crystal, symmetry, theory, remark, mean bond length between the Hf site and its 6 nearest neighbours [Å]
monoclinic HfTaSe₄, P2/m, PBE+D3(BJ), -, 2.653
HfSnS4, C2/m, PBE+D3(BJ), -, 2.558
tetragonal TiHfPb₂O₆, P4/mmm, GGA-PBE, doubtful, 2.075
monoclinic Hf₄S₅TeSe₂, Cm, r²SCAN, -, 2.625
monoclinic SnHfSe₄, P2/m, PBE+D3(BJ), -, 2.682
monoclinic Ti₂HfPb₃O₉, Pm, GGA-PBEsol, -, 2.070
monoclinic Hf₄S₅Te₃, Cm, GGA-PBEsol, -, 2.661
HfSiO4, P21/c, GGA-PBE, -, 2.085